DFT results

According to PBEsol on r2SCAN+rVV10 geometries, a free-standing (001) slab of polar orthorhombic (Pca21) Hf0.5Zr0.5O2 with 8 cation layers (each surface loses 2 O per 26 Å² cell and gains 2 F per atom lost, polar direction c, Hf and Zr ordered in alternate layers, face polarities refer to the film as cut) (remark: not checked against measurements; the film left that phase as it relaxed, and what it became depends on the search; rough, as the bare film leaves this phase) has a total-energy change per oxygen atom of the bare film replaced by 2 F, with uptake of HF and release of H2O (exothermic if negative) of -2.510 eV.